an N vacancy near the interface of SiO2 on Si3N4 (model 2), 0.0 Å into the amorphous Si3N4 from interface 1 / TASK (remark: one site in one model; shallow levels aren't counted; its rebonding leaves an atom further out short of a bond) / stable charge state q at EF = EV (amorphous Si3N4) 1 e / q(EF = E_CBM), a-Si3N4 -1 e